We ran r2SCAN on Al$_2$SiO$_5$/GaN(0001) interface with a nearby oxygen vacancy (interface 1: amorphous Al$_2$SiO$_5$ on the (0001) Ga-terminated face of GaN, site 0.8 Å into the Al$_2$SiO$_5$, bonded to 2 Al + 1 Ga) (remark: one site in one model; the same calculation in HSE06 missed its lab check) and found that its Fermi level position above the GaN VBM where the stable charge state changes between +1 and 0 is 2.19 eV.